Computed values

1. amorphous silicon aluminum tellurium oxide (Si/(Si+Al+Te) = 0.1, Al/(Si+Al+Te) = 0.07): r2SCAN+rVV10 (remark: a learned potential made the glass) κ_min (Cahill-Pohl, 300 K) 0.63 W/(m K), high-temperature amorphous limit of thermal conductivity (Cahill–Pohl) 0.66 W/(m K), longitudinal elastic wave speed 3.42 km s⁻¹, shear-wave velocity V_S 1.94 km s⁻¹